crystal & space group & system & theory & remark & result \\
\hline
sapphire (Al$_2$O$_3$) & - & magnesium–nitrogen defect pair (Mg$_{\mathrm{Al}}$–N$_{\mathrm{O}}$), charge +1, spin 1/2, about C1 symmetry, nucleus: O with 1 N at 1.42 Å, 1 Mg at 1.95 Å and 2 Al at 1.97 to 2.15 Å, 1.42 Å from the atom with the most spin & DD-PBE0 on HSE06 geometries & - & Fermi contact hyperfine coupling a$_{iso}$ of ¹⁷O -11.1 MHz; ¹⁷O anisotropic hfi parameter (A∥ − a)/2 -18.5 MHz; C$_Q$(¹⁷O) -13.7 MHz; Voronoi atomic spin population ρ 0.086 electrons \\
β-Ga2O3 & C2/m & S on O's site, charge +1, spin 1/2, on the O site with 3 Ga at a mean 1.91 Å, about C1 symmetry, nucleus: O with 4 Ga at 1.89 to 2.12 Å, 2.92 Å from the atom with the most spin & DD-PBE0 on HSE06 geometries & this charge is never the stable one & Fermi contact hyperfine coupling a$_{iso}$ of ¹⁷O -11.9 MHz; ¹⁷O anisotropic hfi parameter (A∥ − a)/2 -4.52 MHz; C$_Q$(¹⁷O) -2.09 MHz; Voronoi atomic spin population ρ 0.026 electrons \\
ordered Hf$_{0.5}$Zr$_{0.5}$O$_2$ & Pc & silicon–tungsten defect pair (Si$_{\mathrm{Hf}}$–W$_{\mathrm{Hf}}$), polar orthorhombic phase, Hf and Zr in alternate (001) planes, charge +1, spin 1/2, about C1 symmetry, nucleus: O with 1 W at 1.97 Å, 1 Hf at 2.18 Å and 1 Zr at 2.22 Å, 1.97 Å from the atom with the most spin & r²SCAN on HSE06 geometries & in a test radical the isotropic part was over 25% off the all-electron value & Fermi contact hyperfine coupling a$_{iso}$ of ¹⁷O -4.86 MHz; ¹⁷O anisotropic hfi parameter (A∥ − a)/2 -7.77 MHz \\
monoclinic ZrO2 & P21/c & N on O's site next to Y on Zr's site, charge -1, spin 1/2, on the O site with 4 Zr at a mean 2.21 Å, about C1 symmetry, nucleus: O with 2 Zr at 2.01 to 2.10 Å and 1 Y at 2.18 Å, 2.68 Å from the atom with the most spin & DD-PBE0 on HSE06 geometries & this charge is never the stable one & Fermi contact hyperfine coupling a$_{iso}$ of ¹⁷O -7.35 MHz; ¹⁷O anisotropic hfi parameter (A∥ − a)/2 -4.99 MHz; C$_Q$(¹⁷O) -0.92 MHz; Voronoi atomic spin population ρ 0.028 electrons \\
HfSiO$_4$ & I4$_1$/amd & yttrium–hydrogen defect pair (Y$_{\mathrm{Hf}}$–H$_{\mathrm{i}}$), charge +1, spin 1/2, about C1 symmetry, nucleus: O with 1 Si at 1.60 Å and 2 Hf at 2.12 to 2.26 Å, 2.63 Å from the atom with the most spin & DD-PBE0 on HSE06 geometries & - & Fermi contact hyperfine coupling a$_{iso}$ of ¹⁷O -1.50 MHz; ¹⁷O anisotropic hfi parameter (A∥ − a)/2 -6.14 MHz; Voronoi atomic spin population ρ 0.033 electrons \\
monoclinic HfO2 & P21/c & Mg on Hf's site next to Ta on Hf's site, charge -2, spin 1/2, about C1 symmetry, nucleus: O with 1 Ta at 2.02 Å and 2 Hf at 2.06 to 2.11 Å, 2.02 Å from the atom with the most spin & DD-PBE0 on HSE06 geometries & - & Fermi contact hyperfine coupling a$_{iso}$ of ¹⁷O 3.25 MHz; ¹⁷O anisotropic hfi parameter (A∥ − a)/2 -3.21 MHz; C$_Q$(¹⁷O) -1.57 MHz; Voronoi atomic spin population ρ 0.036 electrons \\
alpha-quartz SiO$_2$ & - & germanium–zirconium defect pair (Ge$_{\mathrm{Si}}$–Zr$_{\mathrm{Si}}$), charge -1, spin 1/2, about C1 symmetry, nucleus: O with 1 Ge at 1.80 Å and 1 Zr at 1.92 Å, 1.8 Å from the atom with the most spin & PBEsol on HSE06 geometries & a lower, rearranged state exists & Fermi contact hyperfine coupling a$_{iso}$ of ¹⁷O -12.4 MHz; ¹⁷O anisotropic hfi parameter (A∥ − a)/2 -4.52 MHz; C$_Q$(¹⁷O) -3.44 MHz; Voronoi atomic spin population ρ 0.029 electrons \\
rutile SnO$_2$ & - & substitutional cobalt impurity at the tin site (Co$_{\mathrm{Sn}}$), charge +1, spin 1, about C2v symmetry, nucleus: O with 1 Co at 1.91 Å and 2 Sn at 2.09 to 2.11 Å, 1.91 Å from the atom with the most spin, mean of 4 alike & r²SCAN on HSE06 geometries & the ground state is unsure; in a test radical the isotropic part was over 25% off the all-electron value & Fermi contact hyperfine coupling a$_{iso}$ of ¹⁷O -5.02 MHz; ¹⁷O anisotropic hfi parameter (A∥ − a)/2 -8.80 MHz \\